Computed values

## bare TiN(100) slab, Mo(CO)6 adsorbed on a full inhibitor layer of butyltrihydroxysilane (bound by Si(nBu)(OH)3 → SiC4H11O3* + ½ H2; 5.6 per nm²), 1.78 nm² cell
rev-vdW-DF2//r2SCAN+rVV10 results
remark: not checked against measurements
molecular adsorption energy (negative if bound): -0.26 eV

## a-HfO2 (6.7 OH/nm²), (cyclopentadienyl)trimethoxohafnium adsorbed on a full inhibitor layer of aniline (bound by aniline + OH* → C6H6N* + H2O; 4.2 per nm²), 1.19 nm² cell
optB88-vdW//r2SCAN+rVV10 results
remark: not checked against measurements; one patch of a glass that a learned potential made
molecular adsorption energy (negative if bound): -0.85 eV

## Cu (111), bare, tricarbonyl(trimethylenemethane)ruthenium adsorbed on a full inhibitor layer of 1-hexene (bound by BuCHCH2 → C6H11* + ½ H2; 2.7 per nm²), less one molecule per cell,, 1.48 nm² cell
optB88-vdW//r2SCAN+rVV10 results
remark: not checked against measurements; the inhibitors move aside, over an unknown barrier
molecular adsorption energy (negative if bound): -0.54 eV

## a-SiO2 (4.1 OH/nm²), H2O adsorbed on a full inhibitor layer of octylphosphonic acid (bound by OctPO3H2 + OH* → PC8H18O3* + H2O; 4.1 per nm²), 1.45 nm² cell
r2SCAN+rVV10 results
remark: this method missed its lab check on layers' densities and losses; one patch of a glass that a learned potential made; the reference surface relaxed to a lower form; the slab has a lower form
molecular adsorption energy (negative if bound): -0.94 eV

## bare W(110), tetrakis(dimethylamido)hafnium adsorbed on a full inhibitor layer of butyltrihydroxysilane (bound by Si(nBu)(OH)3 → SiC4H11O3* + ½ H2; 5.4 per nm²), less one molecule per cell,, 1.48 nm² cell
optB88-vdW//r2SCAN+rVV10 results
remark: not checked against measurements; the reference layer relaxed to a lower form
molecular adsorption energy (negative if bound): -0.83 eV

## Ru (0001), bare, HfCl4 adsorbed on a full inhibitor layer of benzenethiol (bound by PhSH → C6H5S* + ½ H2; 1.9 per nm²), less one molecule per cell,, 1.57 nm² cell
rev-vdW-DF2//r2SCAN+rVV10 results
remark: not checked against measurements
molecular adsorption energy (negative if bound): -2.53 eV